Computed values

r2SCAN gives AgCa₂Pd₃Sb₄ (P4̄m2) an unscreened plasma frequency of 3.85 eV, a √⟨v_F²⟩ of 6.49 ×10⁵ m/s, a ρλ of 22.7 ×10⁻¹⁶ Ω m², a ħω_p,min of 3.23 eV, a maximum plasma frequency of 4.13 eV and a resistivity × MFP along the best axis of 19.5 ×10⁻¹⁶ Ω m².

r2SCAN shifted to the HSE06 gap predicts that CuF₆RbZn (Imma) has a refractive index at 589 nm for light polarized along a of 1.79, an index of refraction along b at a wavelength of 589 nm of 1.81 and a refractive index n in the crystallographic c direction at λ = 589 nm of 1.78.

r2SCAN gives C₄Fe₅La₂ (Fmmm) a La 5d PDOS at EF (states/eV/La atom) of 0.46, a La 4f PDOS at EF (states/eV/La atom) of 0.11, a Fe 3d PDOS at EF (states/eV/Fe atom) of 0.83 and a C 2p PDOS at EF (states/eV/C atom) of 0.13.

r2SCAN predicts that ordered Ba₀.₃₇₅Sr₀.₆₂₅ (Cmmm) has a C11 of 12.5 GPa, a C12 of 9.0 GPa, a C13 of 9.7 GPa, a C22 of 13.1 GPa, a C23 of 9.8 GPa and a C33 of 11.7 GPa.